First-principles data

With r2SCAN+rVV10, we obtain for an adsorbed Co monomer on compressively strained Mo(110) (3%, biaxial) (remark: not checked against measurements; functionals disagree on its spin) a lowest-barrier direction's hop activation energy of 0.364 eV.

With r2SCAN+rVV10, we obtain for V/Pd(100) (single adatom) (remark: this method missed its lab check on barriers; the adatom is metastable, as it's lower once it enters or rearranges the surface; the slab's magnetism may be an artefact) a lowest-barrier direction's hop activation energy of 1.076 eV and an activation energy for adatom exchange with a surface atom of 0.080 eV.

With r2SCAN+rVV10, we obtain for a single Ta adatom on Cu(100) under 1.5% of biaxial compression (remark: not checked against measurements; functionals disagree on its spin) a lowest-barrier direction's hop activation energy of 0.725 eV and an activation energy for adatom exchange with a surface atom of 0.808 eV.